Formula	Symmetry	Method	Relaxation-time-normalized electrical conductivity of the undoped crystal parallel to the a axis at 300 K [×10¹⁸ per Ω m s]	Relaxation-time-normalized electrical conductivity of the undoped crystal parallel to the a axis at 600 K [×10¹⁸ per Ω m s]	Relaxation-time-normalized electrical conductivity of the undoped crystal parallel to the a axis at 900 K [×10¹⁸ per Ω m s]	Intrinsic σ/τ along c at 300 K [×10¹⁸ per Ω m s]	Intrinsic σ/τ along c at 600 K [×10¹⁸ per Ω m s]	Intrinsic σ/τ along c at 900 K [×10¹⁸ per Ω m s]
tetragonal As4 Cd2 Si1 Sn1	I$\bar{4}$2m, #121	HSE06 + SOC	0.14	0.79	2.3	0.059	0.43	1.3